First-principles data

r2SCAN meta-GGA run on Fe3Zr2Ge (P6_3/mmc, #194) finished: E_f = -0.39 eV/atom
PBE0 run on Al2MgGeN4 (I-42m, #121) finished: E_f = -1.04 eV/atom
DFT (PBEsol) run on NbHf4N5 (I4/m, #87) finished: E_f = -1.75 eV/atom
r2SCAN meta-GGA run on lammerite (Cu3As2O8) finished: E_f = -1.08 eV/atom; vs observed: formation enthalpy -1522.6 kJ/mol (298 K)
r2SCAN meta-GGA run on Hf36PdSi17C18 (P-6m2), no spin finished: E_f = -0.84 eV/atom
r2SCAN meta-GGA run on Sc7Mg48LaLi8O64 (I4/mmm, #139) finished: E_f = -3.02 eV/atom
r2SCAN meta-GGA run on Rb2GeTe3O12 (R-3m) finished: E_f = -1.43 eV/atom
r2SCAN meta-GGA run on In2Te3O9 (Pnma, #62) finished: E_f = -1.39 eV/atom
r2SCAN meta-GGA run on CrP4 (C2/c, #15), spin-paired calculation finished: E_f = -0.28 eV/atom
r2SCAN+U run on LiCr2P5O16 (Pc) finished: E_f = -2.47 eV/atom
r2SCAN+rVV10 run on Ba2PdH4 (Pnma) finished: E_f = -0.65 eV/atom
HSEsol run on SrPb7Al16Te32 (I422) finished: E_f = -0.58 eV/atom
r2SCAN meta-GGA run on Pd6FeMn (P4/mmm, #123) finished: E_f = -0.26 eV/atom
r2SCAN meta-GGA run on Bi5O2S5 (C2/m, #12) finished: E_f = -0.54 eV/atom
r2SCAN meta-GGA run on LiGe3SbTe5 (R3m) finished: E_f = -0.21 eV/atom
r2SCAN meta-GGA run on Ag2PtY3 (P4/mmm, #123) finished: E_f = -0.65 eV/atom
r2SCAN meta-GGA run on open-framework Si (Si24) finished: E_f = 0.11 eV/atom
r2SCAN meta-GGA run on Ba2SnS4 (P21/c) finished: E_f = -1.68 eV/atom
r2SCAN+rVV10 run on Y2BaSe3 (P-3m1, #164) finished: E_f = -2.15 eV/atom
r2SCAN meta-GGA run on Ni7Tc3 (C2/m, #12) finished: E_f = 0.07 eV/atom
r2SCAN+rVV10 run on AlAg4F7 (C2/m, #12) finished: E_f = -2.05 eV/atom
HSE06+D3 run on Ga2CuAsSe2 (Cm, #8) finished: E_f = -0.51 eV/atom
r2SCAN meta-GGA run on Hg2CuBS4 (I-4, #82) finished: E_f = -0.31 eV/atom
r2SCAN+rVV10 run on Hg5Se (C2/m, #12) finished: E_f = -0.04 eV/atom